[rVV10] CrSeI (P21/m, monoclinic), Sb_Se defect, 1 in every 8 substituted: substitution energy = 1.8 eV
[LDA] TiZrMg2N4 (P2/m, monoclinic), C_N defect (next to 3 Mg, 1 Ti and 2 Zr), 1 in every 16 substituted (remark: doubtful: it includes the strain energy of another functional's geometry): substitution energy = 4.5 eV
[PBEsol] Ni2InBi (P-6m2), Ge substituting for Bi (site 1 of 2), 1 in 9: substitution energy = -0.5 eV
[PBEsol] MnCaSrSe3 (Cmcm, orthorhombic), Cl_Se defect (6-fold site), 1 in every 18 substituted (remark: not the ground state): substitution energy = 0.3 eV
[SevenNet-l3i5 (machine-learned potential)] Al4Ru5Ta (P4/mmm, tetragonal), Mn_Ru defect (next to 4 Al, 6 Ru and 4 Ta), 1 in every 20 substituted: substitution energy = 1.0 eV
[vdW-DF] CdO (cadmium oxide) (P3m1, trigonal), Al_Cd defect (site 2 of 6), 1 in every 24 substituted (remark: doubtful: it includes the strain energy of another functional's geometry): substitution energy = -4.2 eV
[PET-OMAD-S (machine-learned potential)] In2TaTi3 (P4/mmm, tetragonal), vanadium dopant on a tantalum site, 1 in every 4 substituted: substitution energy = 0.1 eV
[r2SCAN] Sc6GeSe2S3 (C2/m), Lu substituting for Sc (site 2 of 2), 1 in 18: substitution energy = 0.0 eV
[SG4] CaAg2In2 (Fmmm), Ga substituting for In (5-fold site), 1 in 12 (remark: doubtful: it includes the strain energy of another functional's geometry): substitution energy = -0.2 eV
[HSE06] MgCN2 (R-3m), Sn substituting for Mg, 1 in 8: substitution energy = 4.8 eV
[r2SCAN] stannite-type copper zinc germanium sulfide, Ag_Ge defect, 1 in every 4 substituted: substitution energy = 2.1 eV
[SevenNet-0 (machine-learned potential)] SrB4O7 (strontium tetraborate) (Pmn21, orthorhombic), F_O defect (site 3 of 4), 1 in every 28 substituted: substitution energy = 1.0 eV
[PBEsol] Ga2LaSr (P-1, triclinic), Cd_Ga defect (8-fold site), 1 in every 16 substituted: substitution energy = 0.6 eV
[r²SCAN-L] MoV2HfO6 (R3, rhombohedral), Ti_V defect (site 1 of 2), 1 in every 8 substituted (remark: doubtful): substitution energy = -4.9 eV
[rev-vdW-DF2] W2Nb2S7Te (P3m1, trigonal), Ta_W defect (site 2 of 2), 1 in every 6 substituted (remark: doubtful: it includes the strain energy of another functional's geometry): substitution energy = -1.2 eV
[r2SCAN] AuTa14S2 (R-3, rhombohedral), Te_S defect, 1 in every 4 substituted: substitution energy = 3.5 eV
[r²SCAN+D3(BJ)] Mg6Rh2Pd (P-3m1), Zn substituting for Mg (next to 3 Mg, 1 Pd and 3 Rh), 1 in 24: substitution energy = -0.1 eV
[r²SCAN+rVV10] Co2AlSi2 (P-3m1), Zn substituting for Co, 1 in 12: substitution energy = 1.8 eV
[PBEsol] SnIr (P-3m1, trigonal), Zn_Sn defect, 1 in every 18 substituted (remark: doubtful): substitution energy = 1.4 eV
[HSE06] V5Sb4 (I4/m, tetragonal), Mo_V defect (12-fold site), 1 in every 15 substituted (remark: doubtful: it includes the strain energy of another functional's geometry): substitution energy = 0.2 eV
[rev-vdW-DF2] Nb2Tl5S4Br9 (C2/m), In substituting for Tl (6-fold site), 1 in 10 (remark: doubtful: it includes the strain energy of another functional's geometry): substitution energy = 0.3 eV
[PBEsol] Mo2WSe2Te4 (P-6m2, hexagonal), P_Te defect (site 2 of 2), 1 in every 16 substituted (remark: doubtful: it includes the strain energy of another functional's geometry): substitution energy = 0.3 eV
[PET-OMat-S (machine-learned potential)] SrKSb (P63/mmc, hexagonal), Cs_K defect, 1 in every 16 substituted: substitution energy = 0.4 eV
[r2SCAN] Ag3Pt (Pm-3m, cubic), Al_Pt defect, 1 in every 8 substituted: substitution energy = -0.3 eV